{"compound": "tetragonal B3N2P", "space_group": "I-4m2", "system": "-1.5% equibiaxial strain in (110)", "method": "hybrid DFT (HSE06)", "calculated lowest direct bandgap [eV]": 2.555}
{"compound": "orthorhombic ZnCd2Te3", "space_group": "Cmc21", "method": "GW (G0W0 from r²SCAN)", "calculated lowest direct bandgap [eV]": 1.788}